Simulation summary

Compound, Symmetry, Case, Method, Remark, Result
B4C, Cm, "point defect Zn_i, chemical potentials referenced to the elemental phases", HSE06 hybrid DFT, a lower state may be missing; not checked against measurements, energy of defect formation with the Fermi level at the gap centre 5.57 eV; most stable charge state with the Fermi level at midgap 2 e; defect formation energy at the valence band maximum (q = +2) 1.77 eV; defect formation energy at the valence band maximum (q = 0) 6.28 eV; defect formation energy at the valence band maximum (q = -2) 12.51 eV
single Fe atom on free-standing ML 1T-ZrS2 with a top-bottom S vacancy pair at the shortest possible separation, -, saddle-point geometry for through-sheet diffusion, r2SCAN+rVV10, the spin state depends on the k-mesh, Hirshfeld magnetic moment of Fe 2.17 Bohr magnetons; N↑ − N↓ 2 Bohr magnetons
c-BP, -, "point defect C_i, net charge +1, 1 unpaired e⁻, 1E20 defects/cc, free-carrier scattering omitted", PBEsol (partly with r2SCAN force constants) + T-matrix and Boltzmann transport, "the same calculation in r2SCAN missed its lab check on dopants that give free carriers; leaves out scattering by the defect's spin or reorientation; from a small supercell, whose images affect the defect strongly", mean phonon-defect scattering rate τ⁻¹ at a frequency of 1.5 THz 0.21 ns⁻¹; mean phonon-defect scattering rate τ⁻¹ at a frequency of 2 THz 0.74 ns⁻¹; mean phonon-defect scattering rate τ⁻¹ at a frequency of 3 THz 5.5 ns⁻¹; mean phonon-defect scattering rate τ⁻¹ at a frequency of 4 THz 35 ns⁻¹; mean phonon-defect scattering rate τ⁻¹ at a frequency of 6 THz 150 ns⁻¹; mean phonon-defect scattering rate τ⁻¹ at a frequency of 8 THz 110 ns⁻¹
Zn at the Σ9 symmetric tilt boundary with GB plane (114) and tilt axis [1-10] in bcc Mo, -, "most energetically favourable site, 1 impurity atom per 0.84 nm²", r2SCAN meta-GGA, -, r_min(Zn–Mo) measured from the solute 2.57 angstrom; Bader charge of the Zn solute -0.48 e; zinc solute atomic volume from Voronoi analysis 14.7 Å3
gas-phase reaction TiEtCl3 → TiEtCl2 + Cl, -, -, a collision-limit estimate on ωB97M(2)//PBE0-D3(BJ), not checked against measurements, upper bound on log10(k∞/s⁻¹) at 200 °C -28.8; upper bound on log10(k∞/s⁻¹) at 300 °C -20.8; upper bound on log10(k∞/s⁻¹) at 400 °C -15.2
CH3CH2CHCH2 on the (211) surface of rhodium, -, -, optB88-vdW//rev-vdW-DF2, the same calculation in rev-vdW-DF2 missed its lab check, energy of adsorption (negative = exothermic) -1.73 eV; formation energy relative to CH4(g) and H2(g) 1.70 eV
vacant O site near the junction of GeO2 with the (001) surface of Ge, -, "5.1 Å into the amorphous GeO2 from interface 2, total charge 0, reaction: Ge-Ge + H2 → Ge-H + H-Ge", r2SCAN meta-GGA, one path at one site in one model; may include a change elsewhere in the stack; only H's modes are counted; not checked against measurements, "ΔE_ZPE‡ (forward, H) 0.030 eV; ΔZPE of the forward barrier for D 0.021 eV; zero-point energy correction to the reverse barrier for hydrogen -0.059 eV; zero-point shift of the backward barrier, ²H -0.042 eV; zero-point energy correction to the reaction energy, with hydrogen 0.089 eV; zero-point energy contribution to ΔE of reaction, with deuterium 0.063 eV"
alpha-quartz SiO2, P3_221, "F_O-B_Si associate, charge 0, C1 symmetry, local vibrational mode: the 5th highest of 5, in a phonon gap", r2SCAN meta-GGA, "its lab check passed, but had no case like this; may lie within the host's longitudinal optical band", ¹¹B→¹⁰B isotope shift of the harmonic frequency for the defect's B atom 6.9 1/cm
free-standing (100) slab of tetragonal (P42/nmc) ZrO2 with 8 cation layers, -, "(a, b, c) = (3.6, 3.6, 5.2) Å for indexing, 2:1 F-for-O exchange on both faces, 2 O replaced per face per 37 Å² cell", one-shot HSE06 on r2SCAN+rVV10 orbitals and geometries, "not checked against measurements; rough, as the bare film leaves this phase", "total-energy change per oxygen atom of the bare film replaced by 2 F, with uptake of HF and release of H2O (exothermic if negative) -1.924 eV"
cyclo-CH2CH2CHCHCH_ads at the Hf/N-terminated HfN(100) surface, -, -, RPBE//rev-vdW-DF2, the same calculation in rev-vdW-DF2 missed its lab check; the program warned about an electronic state, formation energy relative to CH4(g) and H2(g) 5.53 eV
otherwise H-covered 4H-SiC(0001) with bilayer steps, -, "reaction NH3(g) → NH2* + H* (dissociative adsorption; NH2 goes to the Si atom and H to the C atom) at an atom of a step's edge and a top atom bonded to it (bare C and bare Si), 2.62 nm² cell", rev-vdW-DF2//r2SCAN+rVV10, r2SCAN+rVV10 missed its lab check on barriers, "activation energy from the adsorbed state 0.68 eV; apparent activation energy (TS relative to the separated reactants) -1.01 eV; reverse barrier height E_b,rev 2.32 eV"
reaction SiC* → C* + Si* on Ru/Si-terminated CsCl-type RuSi(110), -, -, RPBE//rev-vdW-DF2, -, "E_TS − E_IS, with the adsorbed reactant as initial state 0.71 eV"
gas-phase ligand exchange Pt(MeCp)(CH3)3 + AlH3 → PtH(MeCp)(CH3)2 + AlH2(CH3), -, -, PBE0-D3(BJ)//ωB97X-D3(BJ), not checked against measurements, Δ_rH(298 K) -59.9 kJ mol⁻¹
amorphous In-Ga oxide (In:Ga = 2:1), -, "O atom (neighbours Ga at 2.02 Å (which has 5 O), In at 2.05 Å (4 O), In at 2.10 Å (5 O); 2.67 Å from the defect) at an O vacancy (charge +1; the missing O was bonded to 4 In; nearest metals In at 1.9 Å, In at 2.1 Å, In at 2.3 Å, In at 2.5 Å and Ga at 3.4 Å)", HSE06 on r2SCAN geometries, not checked against measurements; a learned potential made the glass; it may ionize in a larger cell; this form is never the stable one in HSE06, ¹⁷O isotropic hfcc -60.5 MHz; principal ¹⁷O HFCC (smallest in magnitude) -46.1 MHz; intermediate-magnitude principal component of the oxygen-17 hyperfine interaction -46.3 MHz; principal ¹⁷O hyperfine coupling constant of largest magnitude -89.2 MHz
gaseous Se(tBu)Cl, -, name: (tert-butyl)chloroselenium, ωB97M-V//ωB97X-D3(BJ), -, Se 4p component of the MO emptied upon vertical ionization 81 %; Cl 3p component of the MO emptied upon vertical ionization 15 %; hole-orbital RMS radius (vertical ionisation) 1.6 angstrom
α-Al2O3, -, "point defect S_O, total spin moment of 0 μB in the +2 charge state and 1 μB in the +1 charge state", HSE06 hybrid DFT, one charge is never the lowest (negative U); a lower electronic state was found; such values missed their lab check, "ΔE_rel at q = +2, initial geometry q = +1 2.32 eV; ΔE_rel at q = +1, initial geometry q = +2 3.44 eV"